Simulation summary

N12-SX run on VInBiF6 in P3 finished: largest spin moment on one atom = 2.682 μB